YCuTe2 [P3m1]; r²SCAN+rVV10; density 6.08 g/cm³; energy above competing phases 30 meV/atom; cohesive energy 4.40 eV/atom
TlScTe2 [R-3m]; r²SCAN+rVV10; density 6.73 g/cm³; energy above competing phases -57 meV/atom; cohesive energy 3.97 eV/atom
RuIrP [P4/nmm]; r2SCAN meta-GGA; density 12.74 g/cm³; cohesive energy 6.02 eV/atom; states at Fermi level 0.728 per eV per atom
NaBaScSi2O7 [P2_1/m]; r2SCAN meta-GGA; density 3.87 g/cm³; energy above competing phases -1 meV/atom; cohesive energy 6.23 eV/atom